First-principles data

With r2SCAN+rVV10, we obtain for vacancy-compensated Cr-doped ZrO2 (monoclinic, P21/c) with 18.8% Cr on cation sites and 4.69% vacancies on O sites (cell and ions relaxed to zero stress, single Zr26Cr6O61 SQS cell) an average Z*_Born(Cr) of 3.32 e, an average Z*_Born(Zr) of 5.29 e and an average Z*_Born(O) of -2.58 e.